Simulation summary

crystal	case	method	remark	result
isolated neutral Ag–Sb atom pair	lowest-energy electronic solution found, vs. two non-interacting atoms	scalar-relativistic PBE0	not checked against measurements	E<sub>int</sub> at R = 0.35 Å 9030.0 eV; E<sub>int</sub> at R = 0.4 Å 6250.4 eV; E<sub>int</sub> at R = 0.45 Å 4530.9 eV; E<sub>int</sub> at R = 0.5 Å 3376.3 eV; E<sub>int</sub> at R = 0.6 Å 1921.2 eV; E<sub>int</sub> at R = 0.7 Å 1106.9 eV
an isolated pair of neutral Sb and Re atoms	lowest electronic state found, relative to the separate atoms	scalar-relativistic Hartree-Fock	not checked against measurements	E<sub>int</sub> at R = 0.9 Å 475.7 eV; E<sub>int</sub> at R = 1 Å 304.9 eV
isolated neutral Si–Ir atom pair	lowest-energy electronic solution found, vs. two non-interacting atoms	scalar-relativistic LDA	not checked against measurements	E<sub>int</sub> at R = 0.25 Å 10021.5 eV; E<sub>int</sub> at R = 0.3 Å 6397.8 eV; E<sub>int</sub> at R = 0.35 Å 4292.0 eV; E<sub>int</sub> at R = 0.4 Å 2984.5 eV; E<sub>int</sub> at R = 0.45 Å 2117.9 eV; E<sub>int</sub> at R = 0.5 Å 1526.9 eV
an isolated pair of neutral Al and V atoms	lowest electronic state found, relative to the separate atoms	scalar-relativistic CCSD(T)	not checked against measurements	E<sub>int</sub> at R = 1.6 Å 5.418 eV; E<sub>int</sub> at R = 1.8 Å 2.067 eV; E<sub>int</sub> at R = 2 Å 0.143 eV; E<sub>int</sub> at R = 2.2 Å -0.747 eV
isolated neutral Zn–Ta atom pair	lowest-energy electronic solution found, vs. two non-interacting atoms	scalar-relativistic PBE0	not checked against measurements	E<sub>int</sub> at R = 0.8 Å 429.4 eV; E<sub>int</sub> at R = 0.9 Å 256.4 eV
isolated neutral O–Tl atom pair	lowest-energy electronic solution found, vs. two non-interacting atoms	scalar-relativistic Hartree-Fock	not checked against measurements	E<sub>int</sub> at R = 0.2 Å 10153.5 eV; E<sub>int</sub> at R = 0.25 Å 6312.3 eV; E<sub>int</sub> at R = 0.3 Å 4082.3 eV; E<sub>int</sub> at R = 0.35 Å 2748.4 eV; E<sub>int</sub> at R = 0.4 Å 1925.0 eV; E<sub>int</sub> at R = 0.45 Å 1387.4 eV
free pair of neutral rubidium atoms	lowest-energy electronic solution found, vs. two non-interacting atoms	scalar-relativistic ωB97M-V	not checked against measurements	E<sub>int</sub> at R = 2.2 Å 4.082 eV; E<sub>int</sub> at R = 2.4 Å 2.136 eV; E<sub>int</sub> at R = 2.6 Å 1.082 eV; E<sub>int</sub> at R = 2.8 Å 0.478 eV; E<sub>int</sub> at R = 3 Å 0.101 eV; E<sub>int</sub> at R = 3.25 Å -0.209 eV
isolated neutral Br–Sb atom pair	lowest-energy electronic solution found, vs. two non-interacting atoms	scalar-relativistic LDA	not checked against measurements	E<sub>int</sub> at R = 2.2 Å -2.989 eV; E<sub>int</sub> at R = 2.4 Å -3.603 eV